Compound  Symmetry  System  Functional  Remark  W_sep(with Ge) − W_sep(pure) per Ge atom for rigid cleavage [eV]  Peak tensile stress in unrelaxed cleavage [GPa]  Relative shift of the maximum traction from the pure-crystal value [%]
Si (silicon)  Fd3̄m, #227  cleavage through a sheet of Ge on Si sites in the (111) plane, germanium sheet concentration 7.8/nm², equivalent to 1 in each primitive planar cell, neutral supercell, split at an interlayer distance of 2.36 Å  DFT-r2SCAN  not checked against measurements  -0.16  20.8  -6.3